Simulation summary

ZrGe2Si3N8 (Pm) by GGA-PBEsol => mean high-frequency relative permittivity 5.332